Computed values

| Compound | Case | Method | Remark | ²⁹Si isotropic hyperfine coupling constant [MHz] | Anisotropic ²⁹Si hyperfine constant b (A∥ = a + 2b) [MHz] |
|---|---|---|---|---|---|
| 4H-SiC | calcium on the silicon site, 4H polytype, charge -1, spin 1/2, on the quasi-cubic site of Si, about Cs symmetry, nucleus: Si with 4 C at 1.87 to 1.89 Å, 3.21 Å from the atom with the most spin | HSE | rough, as it's sensitive to the k-mesh; the isotropic part lacks core polarization | -5.46 | -0.73 |
| Si-I | substitutional beryllium, charge -1, spin 1/2, about Cs symmetry, nucleus: Si with 4 Si at 2.36 to 2.37 Å, 3.91 Å from the atom with the most spin, mean of 2 alike | r2SCAN on HSE06 geometries | probably depends on the cell's size; the isotropic part lacks core polarization | -9.57 | -3.79 |